Calculated properties

crystal, space group, case, method, remark, result
Si2N2O, "Cmc21, No. 36", (100) in-plane biaxial strain of +1%, r²SCAN, -, "energy relative to the unstrained cell 2.051 meV/atom; mean in-plane stress, positive in tension 3.012 GPa"
ordered Ga0.6In0.4P, "R3m, No. 160", -, GFN1-xTB (tight binding), without LO-TO splitting, highest zone-center phonon frequency 372 cm-1
NiCu2Zn, "P4/mmm, No. 123", uniaxial [110] strain of +1.6%, GGA-PBE, -, "density of states within about 0.2 eV of the Fermi level 0.286 states/eV per atom; mean Fermi velocity 6.351 10⁵ m/s; energy relative to the unstrained cell 1.413 meV/atom; uniaxial stress, positive in tension 2.587 GPa"
MnFeAlAs, "P21, No. 4", -, GGA-PBE, -, net magnetic moment 0.8 μB/atom